monoclinic (P21/c) ZrO2 with Ba on 3.12% of the cation sites and compensating vacancies on 1.56% of the O sites, clamped to the polar phase's (001) plane at -2% biaxial strain, in its own lowest orientation, one quasi-random Zr31BaO63 cell
functional: r2SCAN+rVV10
effective coordination number of Ba: 5.9
mean interatomic distance from Ba to its bonded neighbors: 2.547 Å
effective coordination number of Zr: 6.5
mean interatomic distance from Zr to its bonded neighbors: 2.122 Å
effective coordination number of O: 3.3
mean interatomic distance from O to its bonded neighbors: 2.122 Å

the aqueous cleavage of the Si-N bond of Si(NH2)F2-NH2 (a cluster model of silicon nitride) by F⁻, 3 further explicit waters, etchant at 1 mol/L, associative path
functional: DLPNO-CCSD(T)/CBS//B3LYP-D4 plus ωB97M-V/SMD solvation
remark: this method missed its lab check; the change with temperature is unreliable; ωB97M-V's Si-N barriers are far below those from measured etch rates
decadic logarithm of the Eyring–Polanyi rate per bond in s⁻¹ at 80 °C with etchant at 1 mol dm⁻³: 1.9

amorphous mixed oxide of indium, gallium and zinc in the atomic proportions 3:1:1, O atom (bonded to 1 In, 1 Ga and 2 Zn; 3.15 Å from the defect) at interstitial H (charge -1; as H on metal; nearest metals In at 1.9 Å, In at 2.1 Å, In at 2.9 Å, In at 3.2 Å and In at 3.7 Å)
functional: LAK on r2SCAN geometries
remark: such values missed their lab check; a learned potential made the glass; usually not the lowest form at this charge; includes a lasting rearrangement of the glass; the sign means little, as η is near 1
¹⁷O quadrupole coupling constant (C_Q): -2.36 MHz

clean Cu(111), surface Cu atom (bonded to 9 Cu, and to O of the adsorbate; 0.1 Å above the adsorbate-free surface's top heavy atom) beside intact adsorbed HCOOH, coverage 1.14 per nm²
functional: PBEsol ΔSCF on r2SCAN+rVV10 geometries
Cu 2p3/2 XPS peak position on a Fermi-referenced binding-energy scale calibrated with one measured line: 932.46 eV
Cu 2p3/2 binding energy shift relative to the substrate peak: -0.35 eV

amorphous InGaZnO4 of low density (5.53 g/cm³), O atom (neighbours Ga at 1.94 Å (which has 3 O), Ga at 1.94 Å (4 O), Zn at 2.17 Å (4 O), In at 2.27 Å (4 O); 2.7 Å from the defect) at an O vacancy holding one H (charge +1; as H on metal; the missing O was bonded to 1 In and 2 Ga; nearest metals Ga at 1.8 Å, Ga at 1.8 Å, In at 2.2 Å, Zn at 3.4 Å and In at 3.4 Å)
functional: LAK ΔSCF on r2SCAN geometries
remark: not checked against measurements; a learned potential made the glass; without the cell's charged background, about 0.2 eV higher per unit of positive charge
ΔEB(O 1s) with respect to the pristine-film O average: 1.42 eV

the reaction cyclo[CH(Si)CHCHCHCH]* → (Cp)* + Si* on Si-terminated MnP-type RhSi(011) (axes b < a < c)
functional: harmonic transition-state theory on r2SCAN+rVV10//rev-vdW-DF2
remark: the same calculation in rev-vdW-DF2 missed its lab check on barriers
log10 of the forward rate constant in s⁻¹ at 200 °C: 9.0
log10 of the forward rate constant in s⁻¹ at 300 °C: 9.8
log10 of the forward rate constant in s⁻¹ at 400 °C: 10.4
log10 of the site-normalized backward rate constant in s⁻¹ at unit coverages, 300 °C: 8.4

He + Zr system (two neutral atoms in free space), lowest electronic state found, head-on collision, by centre-of-mass energy
functional: scalar-relativistic LDA
remark: not checked against measurements
classical turning point at 1000 eV: 0.2556 Å
classical turning point at 3000 eV: 0.1445 Å

clean Ru(0001), reaction [C4H7O2]* + HfCp(NMe2)3 → NMe2* + [C4H7O2]Hf(C5H5)(NMe2)2* (HfCp(NMe2)3 = (cyclopentadienyl)tris(dimethylamido)hafnium) at a full inhibitor layer of butanoic acid (bound by nPrCOOH → C4H7O2* + ½ H2; 6.3 per nm²), less one molecule per cell,, 1.57 nm² cell
functional: r2SCAN+rVV10
remark: not checked against measurements; a structure isn't fully relaxed; a surface atom is drawn up, over an unknown barrier; from a constrained structure, not a true saddle
apparent activation energy relative to the separated reactants: 6.10 eV
activation energy from the adsorbed state: 6.76 eV